HfCl₄ adsorbate on the clean (110) surface of tungsten, molecularly adsorbed at 0.88 per nm²; r2SCAN+rVV10; shortest Hf(adsorbate)-W(surface) bond length: 2.76 Å; shortest Cl(adsorbate)-W(surface) bond length: 2.51 Å; maximum adsorption-induced Hf–Cl bond length change: 0.232 Å